Calculated properties

GaN, vacancy–S complex (Va_N–S_N), charge +1, spin 1/2, about C1 symmetry, nucleus: Ga with 4 N at 1.94 to 1.95 Å, 5.46 Å from the atom with the most spin by hybrid DFT (HSE06) → quadrupole coupling eQVzz/h of ⁶⁹Ga 2.94 MHz, field-gradient asymmetry η 0.79, net spin on the atom (in its Voronoi cell) 0.006 electrons, net s spin on the atom (in its PAW sphere) 0.002 electrons, net p spin on the atom (in its PAW sphere) 0.003 electrons, net d spin on the atom (in its PAW sphere) 0.001 electrons